Simulation summary

According to DFT (PBEsol), Zn₆SSeTe₄ in P3m1 has a Debye temperature (elastic) of 240.0 K.

According to SevenNet-l3i5 (machine-learned potential), CuIr₃ in Cmmm has a Debye temperature (elastic) of 306.4 K.